1. Al2B3P4As in R3m, (11-20) surface, 6.9 Å film: HISS electron affinity 4.33 eV
2. scandium(III) sulfide(10-10) in R-3c, No. 167, 5.5 Å film: r2SCAN+rVV10 electron affinity 4.80 eV
3. ZnMg2O3(001) in P4/nmm, No. 129, 12.7 Å film: MS1 electron affinity 3.10 eV
4. Cu2InAlTe4 in I-42m, (100) surface, 6.1 Å film: optPBE-vdW electron affinity 3.88 eV